Simulation summary

Crystal	System	Theory	d<sub>avg</sub> of the bonds involved in the stretching mode [Å]
α-cristobalite SiO2(101) with 4.9 single silanols per nm²	band of the O-H stretch of weakly hydrogen-bonded OH bonded to Si (one mode per cell) at the reacting site before the step O-SiH3* + H2O → O-SiH2(OH)* + H2 (earlier: SiH3(NiPr2) binds at O-H and loses NiPr2 as HNiPr2), 1.6 nm² cell	rev-vdW-DF2	0.974